Simulation summary

According to GFN1-xTB (tight binding), orthorhombic bismuth triselenide (Pnma, No. 62) (+1.5% equibiaxial strain in (001)) (remark: doubtful: it relaxed to a cell whose proportions differ from the given one's by over 8%) has an E(ε) − E(0) of 3.146 meV per atom and an average in-plane normal stress (+ tensile, − compressive) of 1.294 GPa.

At the r2SCAN level, Cd7ZnSeTe7 (R3m, No. 160) ((0001) in-plane biaxial strain of +2%, no out-of-plane cell relaxation) shows an E(ε) − E(0) of 7.062 meV per atom and an average in-plane normal stress (+ tensile, − compressive) of 1.793 GPa.

According to PBEsol, 3R-copper(I) aluminate (uniaxial [1-100] strain of +2%) has an E(ε) − E(0) of 2.893 meV per atom and an applied uniaxial stress (σ > 0 for tension) of 5.185 GPa.

At the SevenNet-0 (machine-learned potential) level, cubic Laves phase ZrFe2 (-0.5% equibiaxial strain in (001)) shows an E(ε) − E(0) of 0.450 meV per atom and an average in-plane normal stress (+ tensile, − compressive) of -0.996 GPa.

According to r2SCAN+rVV10, Hf2Zr2SSe7 (P3m1, No. 156) (-1.5% equibiaxial strain in (0001)) has an E(ε) − E(0) of 5.575 meV per atom and an average in-plane normal stress (+ tensile, − compressive) of -2.360 GPa.

At the MACE-MPA-0 (machine-learned potential) level, UCo6Ge6 (P6/mmm, No. 191) (uniaxial ε_[11-20] = +2.4%, ε⊥ = 0) shows an E(ε) − E(0) of 5.850 meV per atom and an applied uniaxial stress (σ > 0 for tension) of 5.585 GPa.

At the PET-OMat-S (machine-learned potential) level, Sr2FeIr4Ge3 (P-4m2) (+0.75% uniaxial strain along [110]) shows an E(ε) − E(0) of 0.407 meV per atom and an applied uniaxial stress (σ > 0 for tension) of 0.909 GPa.

According to PBEsol, ilmenite-type LN (R-3, No. 148) (uniaxial ε_[1-100] = +2.25%, ε⊥ = 0) has an E(ε) − E(0) of 3.525 meV per atom and an applied uniaxial stress (σ > 0 for tension) of 4.671 GPa.

At the PET-MAD-S 1.6 (machine-learned potential) level, tetragonal Nb5Ge3 (+0.5% equibiaxial strain in (100)) shows an E(ε) − E(0) of 0.914 meV per atom and an average in-plane normal stress (+ tensile, − compressive) of 1.750 GPa.

According to MACE-MPA-0 (machine-learned potential), In3Ga3PAs5 (R3, No. 146) (uniaxial [0001] strain of -0.5%) has an E(ε) − E(0) of 0.217 meV per atom and an applied uniaxial stress (σ > 0 for tension) of -0.529 GPa.

At the r2SCAN level, Ruddlesden-Popper barium orthostannate (applied [110]–[001] shear of +1.5%) shows an E(ε) − E(0) of 0.505 meV per atom and a shear stress component of 0.655 GPa.

According to PBEsol, V3Ta5 (P4/mmm, No. 123) (+1% equibiaxial strain in (001)) (remark: doubtful) has an E(ε) − E(0) of 2.748 meV per atom.